## TiV2Re3 [P4/mmm, #123]
r2SCAN results
field gradient Vzz (Ti): 0.54 ×10²¹ V/m²
field gradient's asymmetry (Ti): 0.00
quadrupole coupling size (Ti): 3.20 MHz
highest NQR line (Ti): 0.685 MHz
field gradient Vzz (V): -0.43 ×10²¹ V/m²
field gradient's asymmetry (V): 0.00

## MgIn2Te4 [R-3m]
r²SCAN+rVV10 results
field gradient Vzz (Mg): 0.173 ×10²¹ V/m²
field gradient's asymmetry (Mg): 0.00
quadrupole coupling size (Mg): 0.833 MHz
highest NQR line (Mg): 0.250 MHz
field gradient Vzz (In): -9.15 ×10²¹ V/m²
field gradient's asymmetry (In): 0.00